[DFT (PBEsol)] Ag5Si (space group P-62m) (remark: without LO-TO splitting): ω_max(Γ) = 195 cm-1
[MACE-MPA-0 (machine-learned potential)] Cu1 K1 S1 (space group Cmcm) (remark: without LO-TO splitting): ω_max(Γ) = 224 cm-1
[rVV10] S1 Se1 Te2 Zr2 (space group P3m1), +0.5% uniaxial strain along [11-20] (remark: without LO-TO splitting): ω_max(Γ) = 272 cm-1
[DFT (PBEsol)] Ba1 Mg1 Mo1 O6 Sr1 (space group F-43m) (remark: without LO-TO splitting): ω_max(Γ) = 803 cm-1
[DFT (PBEsol)] Ca2 Pb1 Sb2 (space group Immm) (remark: without LO-TO splitting): ω_max(Γ) = 190 cm-1
[hybrid DFT (HSE06)] SrPt2Zn3 (space group P6/mmm) (remark: without LO-TO splitting): ω_max(Γ) = 222 cm-1
[DFT (PBEsol)] Mg1 S2 (space group Pa-3), +2% biaxial strain in the (001) plane (remark: without LO-TO splitting): ω_max(Γ) = 483 cm-1
[DFT (PBEsol)] YRu2P2 (space group I4/mmm), on the lattice of ScRu2P2 (remark: without LO-TO splitting): ω_max(Γ) = 507 cm-1
[GAM] Ta3Pb (space group P4/mmm) (remark: without LO-TO splitting): ω_max(Γ) = 188 cm-1
[DFT (PBEsol)] Ba1 Mg1 O8 S2 (space group R-3), +2.4% biaxial strain in the (10-10) plane, other dimensions held (remark: without LO-TO splitting): ω_max(Γ) = 1130 cm-1
[DFT (r2SCAN)] Al2 As3 Ga1 (space group Immm) (remark: without LO-TO splitting): ω_max(Γ) = 238 cm-1
[HSE06+D3(BJ)] Fe1 S1 (space group P4/nmm), +1% uniaxial strain along [100] (remark: without LO-TO splitting): ω_max(Γ) = 462 cm-1